First-principles data

Calculations on the complex formed by a N-on-P substitution and a P vacancy (N_P–V_P) in GaP (charge +1, C1 symmetry) with RPBE at r2SCAN's lattice yield a bond length N-Ga (the shortest at the defect, 64-site cell, one k-point) of 1.966 Å.
With B3LYP-D4/C-PCM with no outer waters, we obtain for aqueous-phase [In(C₃H₄N₂)₃(H₂O)₃]3+ (octahedral, singlet, ligand bound by 3 ring N, protonated at ring N ×3; ligand, in any protonation state: imidazole) a bond length from In to the ligand's ring N of 2.193 Å, a shortest bond length from In to water of 2.265 Å and a longest bond length from In to water of 2.272 Å.